DFT results

According to rev-vdW-DF2, CH$_3$C(C)C(C)(CH$_3$)O adsorbed on the Ru(0001) surface has a shortest bond from adsorbate C to surface Ru of 1.96 Å, a shortest bond from adsorbate O to surface Ru of 2.12 Å, a longest C-C bond length within the adsorbate of 1.53 Å and a C-O bond length within the adsorbate of 1.49 Å.